Ca₃MgMo₄O₁₆ (C2, No. 5) by GGA-PBEsol → energy of mixing ΔE_mix (reference states: MgMoO₄ and CaMoO₄, both in space group P2/c) 23.87 meV atom⁻¹